Computed values

PbSSe5Sn5 [Cm]
functional: DFT-PBEsol
formation energy from the elements: -0.46 eV per atom

(001) ordered PbS0.5Te0.5 surface [C2/m], 7.2 Å film
functional: hybrid DFT (HSE06)
surface formation energy: 0.33 J m⁻²

MgSn5 [P-62m], (10-10) surface, 19.7 Å film
functional: BEEF-vdW
remark: doubtful: it includes the strain energy of another functional's geometry
surface formation energy: 0.38 J m⁻²

Bi2Hf [P4/nmm]
functional: PET-MAD-S 1.6 (machine-learned potential)
average volume per atom: 27.1 Å³ per atom

Co4MoPt2Ta [Amm2], Ni_Co defect (site 2 of 2), 1 in 16
functional: DFT (r2SCAN)
remark: doubtful
electronic density of states near the Fermi level (within about 0.4 eV): 0.579 states/eV per atom
spin polarization near the Fermi level: 7.87 %
total magnetization of the cell: 15.31 μ_B
maximum atom-resolved spin moment: 1.377 μ_B

Au6Ge3Sr2 [P31m], neutral V_Au defect (3-fold site), 33-atom cell
functional: hybrid DFT (HSE06)
electronic density of states near the Fermi level (within about 0.4 eV): 0.355 states/eV per atom

P3Sb [R3]
functional: DFT (LDA)
C44: 40.64 GPa
Poisson's ratio (Voigt–Reuss–Hill average): 0.321
longitudinal sound velocity v_l (polycrystalline): 3.985 km/s
transverse wave speed c_T in a polycrystalline solid: 2.046 km/s
Θ_D (elastic): 245.7 K

Ge4IrLa2Ni3 [P-4m2], Co_Ni defect (5-fold site), 1 in 12
functional: SevenNet-l3i5 (machine-learned potential)
substitution energy: 0.35 eV

(11-20) ordered K0.8Na0.2At surface [R-3m], 5.0 Å film
functional: hybrid DFT (HSE06)
mean NN distance: 3.378 Å
z_max − z_min of the slab's atomic positions: 2.768 Å
shortest interatomic distance: 3.133 Å

Pr2NBi [P4/nmm]
functional: HSEsol
maximum atom-resolved spin moment: 1.925 μ_B

CsKSSr2Te2 [Cm]
functional: DFT (r2SCAN)
average distance d_avg from Cs to the 2 nearest atoms: 3.488 Å
average distance d_avg from K to the 2 nearest atoms: 3.191 Å

ε-titanium monoxide
functional: DFT (LDA)
electronic density of states near the Fermi level (within about 0.4 eV): 0.287 states/eV per atom

(001) Ge6TaTi2 surface [C222], 20.2 Å film
functional: DFT (r2SCAN)
electronic density of states near the Fermi level (within about 0.2 eV): 0.501 states/eV per atom

Al3Ga3N5P [Cm], O_N defect (site 1 of 5), 1 in 15
functional: DFT-PBEsol
substitution energy: -1.00 eV

Al5CoTaTi3 [P4mm], neutral Co_Ti defect (site 3 of 3), 40-atom cell
functional: optPBE-vdW
remark: doubtful
total magnetization of the cell: 2.694 μ_B

AlAuY [Pnma]
functional: MS0
electronic density of states near the Fermi level (within about 0.4 eV): 0.494 states/eV per atom

Pt5AlSi [P4/mmm], neutral Si vacancy, 28-atom cell, from the pure elements
functional: PET-OMat-S (machine-learned potential)
defect formation energy: 3.66 eV

HfMg3MnN6Ti [C2]
functional: DFT-PBEsol
theoretical energy gap: 0.24 eV

B2NP [R3m], (11-20) surface, 7.3 Å film
functional: DFT (r2SCAN)
surface formation energy: 0.38 J m⁻²

(010) Bi2Cl2MgMnS4 surface [C2/m], 5.7 Å film
functional: DFT-PBEsol
remark: not the ground state
surface formation energy: 0.63 J m⁻²

BaCu2Mg [R-3m], Ga_Mg defect, 1 in 8
functional: DFT (r2SCAN)
substitution energy: -0.72 eV

Pd8Zn2P [P4/mmm], Al substituting for Zn, 1 in 8
functional: DFT-PBEsol
substitution energy: -1.36 eV

ordered Sn0.125Si0.875C [C2], neutral C_Si defect (site 2 of 4), 48-atom cell
functional: hybrid DFT (HSE06)
theoretical largest eigenvalue gap in the neighborhood of the Fermi level: 2.351 eV
theoretical energy separation between the highest filled and lowest empty states: 2.351 eV

CuInSTe [Cc]
functional: hybrid DFT (HSE06)
theoretical largest eigenvalue gap in the neighborhood of the Fermi level: 1.116 eV
theoretical energy separation between the highest filled and lowest empty states: 1.116 eV

gamma-molybdenum monocarbide
functional: r2SCAN+rVV10
electronic density of states near the Fermi level (within about 0.4 eV): 0.212 states/eV per atom

Rh2Ta, thin film exposing the (001) face, about 12 Å thick
functional: hybrid DFT (HSE06)
theoretical energy gap: 0.00 eV

FeZn2Ga6 [P-62m]
functional: DFT (r2SCAN)
calculated density: 7.197 g/cm3
mean NN distance: 2.526 Å
a: 7.025 Å
c lattice constant: 3.266 Å
average distance d_avg from Ga to the 8 nearest atoms: 2.715 Å

BaCaNi4Ge2 [P-6m2], (11-20) surface, 6.1 Å film
functional: DFT-PBEsol
remark: doubtful
electronic density of states near the Fermi level (within about 0.2 eV): 0.665 states/eV per atom

Hf7TaC6N2 [Cm], neutral Ta-on-Hf antisite (site 6 of 7), 48-atom cell
functional: GAM
electronic density of states near the Fermi level (within about 0.4 eV): 0.222 states/eV per atom

D019 SnTi3, Ta_Sn defect, 1 in 6
functional: DFT-PBEsol
electronic density of states near the Fermi level (within about 0.4 eV): 1.202 states/eV per atom

AgAl4Au3La2 [P-4m2], neutral V_La defect, 30-atom cell
functional: DFT (r2SCAN)
average outward breathing displacement of the defect's nearest neighbours: -0.016 Å
maximum change in position of a host atom: 0.083 Å

Mn2W [P6_3/mmc], Mg_Mn defect (site 1 of 2), 1 in 24
functional: hybrid DFT (HSE06)
remark: doubtful: the cells may differ in a second way, such as a distortion that only some of them made, so their differences needn't come from the stated change
electronic density of states near the Fermi level (within about 0.4 eV): 0.784 states/eV per atom